Simulation summary

Task: estimate the r2SCAN+SOC result for molybdenum-site tungsten (WMo) (next to 6 Mo and 2 Ta) in TaMo₈ (I4/mmm, no. 139) (1 in 24).
Answer: substitution energy E_sub 0.06 eV

Q: What does r2SCAN+rVV10 give for mercury-site cobalt (CoHg) in cinnabar-type HgO (1 in 12) (remark: doubtful)?
A: The substitution energy E_sub is -0.77 eV.

Task: estimate the vdW-DF2 result for a neutral zirconium antisite on the germanium site (ZrGe) (9-fold site) in ZrRh₆Ge₄ (P6̄m2, no. 187) (33-atom cell, from the pure elements) (remark: doubtful: it includes the strain energy of another functional's geometry).
Answer: energy of formation 0.85 eV

Q: What does HSE06 hybrid DFT give for substitutional rhenium (ReGe) (site 1 of 2) in ST12 Ge (1 in 48)?
A: The cell parameter a is 5.940 Å, the lattice parameter c is 7.068 Å, the average nearest-neighbor distance at the 4-coordinate dopant site is 2.464 Å and the relative variation of the volume per atom is -0.266 %.

Task: estimate the r2SCAN meta-GGA result for Zn substituting for Ti in beta-Ti3Au (Pm-3n) (1 in 24).
Answer: cell parameter a 5.083 Å, average nearest-neighbor distance at the 14-coordinate dopant site 2.950 Å and relative variation of the volume per atom -0.203 %

Q: What does HSE06 hybrid DFT give for the (001) face of V₁₁Mo (Immm, no. 71) (19.0 Å film)?
A: The calculated band gap Eg is 0.00 eV.

Q: What does TM give for the (010) face of AgCd₂GaSe₄ (Cm, no. 8) (10.4 Å film)?
A: The IP is 5.44 eV.

Q: What does DFT (PBEsol) give for a thin film exposing the (110) face of Fe₅O₈ (about 10 Å thick)?
A: The electronic density of states near the Fermi level (within about 0.2 eV) is 0.632 states/eV per atom, the spin polarisation near the Fermi level is -85.78 % and the highest spin moment of any atom is 3.558 μB.